Simulation summary

* amorphous InGaZnO4 generated with a cooling rate of 3 K/ps, O atom (neighbours Zn at 1.92 Å (which has 4 O), In at 2.07 Å (4 O), In at 2.12 Å (6 O), Zn at 2.16 Å (3 O); 2.67 Å from the defect) at an O vacancy with one H 2.2 Å away (charge -1; as H on metal; the missing O was bonded to 1 In, 1 Ga and 2 Zn; the metals nearest to the vacant site are Ga at 1.7 Å, Zn at 1.8 Å, Zn at 2.3 Å, In at 2.4 Å and Zn at 2.9 Å): LAK on r2SCAN geometries (remark: such values missed their lab check; a learned potential made the glass; metals trap two of the electrons, and in HSE06 such forms are almost never as stable as charge +1) quadrupole coupling C_Q of ¹⁷O -2.60 MHz, field-gradient asymmetry η 0.62
* bilayer of GaSe-type Ga2SSe (Se-Ga-Ga-S from the bottom) on GaS in AbbA BaaB stacking, stacking order: bottom → top, anions: uppercase, in-plane lattices: strained to match: HSE06 on r2SCAN+rVV10 geometries (remark: not checked against measurements) computed band gap 2.67 eV
* fluorinated wurtzite ZnO(10-10) (F coverage 11.9 nm⁻²), C atom (in C5HF6O2; bonded to O and 2 C; one of 2 alike) of reacted hexafluoroacetylacetone (enol) (split into C5HF6O2 (on Zn) and H (on O)), at a coverage of 0.75/nm²: HSE06 ΔSCF on r2SCAN+rVV10 geometries (remark: not checked against measurements; the surface is metastable, as it has a lower form; other products may be lower; less sure, as electrons probably drifted into a level that the hole pulls down) core-level C 1s binding-energy shift (relative to C bonded to O and 2 C in gaseous Hhfac, a mean over 2 such atoms) -0.52 eV
* hafnium(IV) carbide (Fm-3m), Mo dissolved, chemical potentials bounded by the elemental phases or spontaneous vacancy formation, competing compounds not considered: RPBE on r2SCAN geometries (remark: the same calculation in r2SCAN missed its lab check; this route is in doubt) equilibrium activation energy of diffusion by Hf vacancies, from its most stable site (Hf-rich) 12.01 eV, equilibrium activation energy of diffusion by Hf vacancies, from its most stable site (C-rich) 10.89 eV
* cubic yttrium sesquioxide (Ia-3), Si at the Y position, charge 0, spin 1/2, on the Y site with 6 O at a mean 2.28 Å, about C1 symmetry, nucleus: O with 4 Y at 2.21 to 2.30 Å, 4.17 Å from the atom with the most spin: PBEsol on HSE06 geometries (remark: this charge is never the stable one) isotropic ¹⁷O hyperfine coupling a -12.4 MHz, axial ¹⁷O hyperfine coupling b (A∥ = a + 2b) -1.96 MHz, net spin on the atom (in its Voronoi cell) 0.051 electrons
* monoclinic hafnium(IV) oxide (P21/c), La at the Hf position neighboring interstitial Cu, charge -1, spin 1/2, about C1 symmetry, nucleus: La with 7 O at 2.24 to 2.46 Å, part of the defect, 3.05 Å from the atom with the most spin: r2SCAN on HSE06 geometries (remark: this charge is never the stable one) net spin on the atom (in its Voronoi cell) 0.000 electrons
* α-cristobalite SiO2(101) slab with single (Q3) silanols at a coverage of 4.9 nm⁻², O atom (in C6H15O6Si; bonded to H and O; accepting an H bond from O, donating an H bond to O) of the adsorbed product of the step O-Si(OEt)3* + O3 → O-Si(OEt)2(OCHMe-OOOH)* (earlier: Si(OEt)4 binds at O-H and loses OEt as EtOH), at a coverage of 0.61/nm²: r2SCAN ΔSCF on r2SCAN+rVV10 geometries (remark: its lab check passed, but had no case like this; the product may have lower forms) initial-state part of the O 1s shift (relative to the substrate's own line) 2.24 eV
* aluminium nitride, B at the Al position neighboring Sc at the Al position, charge 0, C1 symmetry, atom: the defect's B, with 4 N as neighbours: DFT-r2SCAN single-atom (Einstein) wavenumber (stiffest axis, with all other atoms held) 664 cm-1, single-atom (Einstein) wavenumber (middle axis, with all other atoms held) 612 cm-1, single-atom (Einstein) wavenumber (softest axis, with all other atoms held) 570 cm-1
* amorphous SnO2, reaction Sn-O + CH3OH → Sn-OCH3 + H-O of one molecule with one Sn-O bond, at one 2.28 Å bond picked as typical, with the attacked Sn bonded to 6 O, and the leaving O to 3 Sn at angles of 100° and 136° to the bond: PBE0-D3(BJ) on r2SCAN+rVV10 geometries (remark: a learned potential made the glass) computed gap of the cell at Γ (before the molecule comes) 3.02 eV
* amorphous gallium-zinc oxide (2:1 Ga:Zn), Ga atom (bonded to 4 O; 3.06 Å from the defect) at interstitial H (charge -1; as H on metal; nearest metals Ga at 1.7 Å, Ga at 1.8 Å, Zn at 2.7 Å, Zn at 3.0 Å and Ga at 3.1 Å): LAK on r2SCAN geometries (remark: such values missed their lab check; a learned potential made the glass; usually not the lowest form at this charge) quadrupole coupling C_Q of ⁷¹Ga 6.7 MHz
* one Pd atom replacing one Si atom 4.4 Å under the Si-terminated (112) face of WSi2 in its tetragonal form: rev-vdW-DF2 (remark: this method missed its lab check on pure metals) substitution energy (Pd taken from solid Pd, Si returned to solid Si) 1.93 eV
* the gas-phase oxidative addition Ir(CH2CHCH2)(CO)3 + SiH2Cl2 → IrH(CH2CHCH2)(SiHCl2)(CO)3: ωB97X-D3(BJ) Hirshfeld charge on the Ir in the product 0.03 e